Task: estimate the r²SCAN result for RuNb2N3 (P-3m1).
Answer: volume 10.4 Å³ per atom

Q: What does GGA-PBEsol give for SrS2 (I4/mmm)?
A: The volume is 25.4 Å³ per atom.